Simulation summary

* V4Mo (space group No. 166): r²SCAN interband ε2 (0.5 eV) 121, interband ε2 (0.75 eV) 54, interband ε2 (1 eV) 28, interband ε2 (1.25 eV) 25, interband ε2 (1.5 eV) 26, interband ε2 (2 eV) 25
* ZrP2O7 (space group No. 14): r²SCAN formation energy -2.86 eV/atom